## CuAgZnBr4 (P1, #1), P1 ordered phase, 67% dissimilar pairs
PET-OMAD-S (machine-learned potential) results
G_Hill: 6.60 GPa
E_VRH: 17.96 GPa
ω_max(Γ) of the simulation cell: 220.4 cm^-1
energy relative to the ordered P222 structure: 12.90 meV atom⁻¹
Hill-averaged Poisson ratio: 0.360
longitudinal wave velocity of the polycrystalline aggregate: 2.466 km/s

## MnCoF6 (R-3, #148)
vdW-DF2 results
remark: not the ground state
G_Hill: 31.89 GPa
E_VRH: 73.67 GPa
C11: 67.33 GPa
C12: -4.36 GPa
C13: 32.96 GPa
C33: 99.63 GPa

## LuScC3N6 (Cm, #8)
PET-OMat-S (machine-learned potential) results
G_Hill: 51.15 GPa
E_VRH: 132.9 GPa
Hill-averaged Poisson ratio: 0.299
longitudinal wave velocity of the polycrystalline aggregate: 6.373 km/s
S-wave velocity of the polycrystalline material: 3.413 km/s
θD from the mean sound velocity: 500.1 K

## ordered Ba0.5Sr0.5Cd2O3 (C2/m, #12)
PET-OMat-S (machine-learned potential) results
G_Hill: 29.47 GPa
E_VRH: 80.52 GPa
Hill-averaged Poisson ratio: 0.366
longitudinal wave velocity of the polycrystalline aggregate: 4.500 km/s
S-wave velocity of the polycrystalline material: 2.069 km/s
θD from the mean sound velocity: 278.4 K

## V7Ru (I4/mmm, #139)
MACE-MPA-0 (machine-learned potential) results
G_Hill: 66.80 GPa
E_VRH: 181.6 GPa
C11: 300.9 GPa
C12: 198.2 GPa
C13: 150.2 GPa
C33: 337.5 GPa

## Hf2Ta3Bi4 (Cm, #8)
PET-MAD-S 1.6 (machine-learned potential) results
G_Hill: 36.40 GPa
E_VRH: 93.64 GPa
Hill-averaged Poisson ratio: 0.286
longitudinal wave velocity of the polycrystalline aggregate: 3.007 km/s
S-wave velocity of the polycrystalline material: 1.646 km/s
θD from the mean sound velocity: 189.8 K

## Ca2OF2 (P-3m1, #164)
SevenNet-l3i5 (machine-learned potential) results
G_Hill: 37.04 GPa
E_VRH: 96.41 GPa
C11: 142.3 GPa
C12: 73.52 GPa
C13: 54.71 GPa
C33: 98.18 GPa

## Cr5W4 (P-3m1, #164)
PET-OMat-S (machine-learned potential) results
G_Hill: 119.4 GPa
E_VRH: 310.4 GPa
C11: 412.7 GPa
C12: 174.4 GPa
C13: 188.9 GPa
C33: 399.1 GPa

## Cd6HgS3Te4 (R3m)
Stillinger-Weber (force field) results
G_Hill: 23.63 GPa
E_VRH: 60.85 GPa
C11: 78.42 GPa
C12: 30.96 GPa
C13: 30.49 GPa
C33: 89.91 GPa

## Pt3Cu7 (Amm2, #38)
EAM (force field) results
G_Hill: 47.62 GPa
E_VRH: 129.2 GPa
Hill-averaged Poisson ratio: 0.357
longitudinal wave velocity of the polycrystalline aggregate: 3.901 km/s
S-wave velocity of the polycrystalline material: 1.841 km/s
θD from the mean sound velocity: 268.1 K

## TaRhAu (I4mm, #107)
MACE-MPA-0 (machine-learned potential) results
G_Hill: 69.85 GPa
E_VRH: 188.9 GPa
C11: 257.6 GPa
C12: 220.2 GPa
C13: 147.8 GPa
C33: 374.9 GPa

## Ba6Tc2N6O (R-3, #148)
PET-OMat-S (machine-learned potential) results
G_Hill: 23.68 GPa
E_VRH: 59.92 GPa
C11: 92.31 GPa
C12: 28.39 GPa
C13: 22.11 GPa
C33: 61.63 GPa

## BaAg2GeS4 (I222, #23)
DFT (r2SCAN) results
G_Hill: 18.06 GPa
E_VRH: 47.42 GPa
Hill-averaged Poisson ratio: 0.313
longitudinal wave velocity of the polycrystalline aggregate: 3.711 km/s
S-wave velocity of the polycrystalline material: 1.937 km/s

## SnCd5SeTe5 (Cm, #8)
PET-OMAD-S (machine-learned potential) results
G_Hill: 22.82 GPa
E_VRH: 59.58 GPa
Hill-averaged Poisson ratio: 0.306
longitudinal wave velocity of the polycrystalline aggregate: 3.357 km/s
S-wave velocity of the polycrystalline material: 1.776 km/s
θD from the mean sound velocity: 197.7 K

## AlGaSSe2 (Cm), Cm order with 57% unlike pairs
PET-OMAD-S (machine-learned potential) results
G_Hill: 22.16 GPa
E_VRH: 53.28 GPa
ω_max(Γ) of the simulation cell: 471.8 cm^-1
energy relative to the ordered Cc structure: -0.951 meV atom⁻¹
Hill-averaged Poisson ratio: 0.202
longitudinal wave velocity of the polycrystalline aggregate: 3.830 km/s

## Sn3GeSi10 (R3m, #160)
PET-MAD-S 1.6 (machine-learned potential) results
G_Hill: 38.74 GPa
E_VRH: 98.46 GPa
C11: 129.5 GPa
C12: 44.10 GPa
C13: 37.82 GPa
C33: 146.3 GPa